Simulation summary

Mg2GaPN4 [Pmn21] | r²SCAN+U, scaled to measurement | Eem(Mn²⁺) from r²SCAN+U: 1.91 eV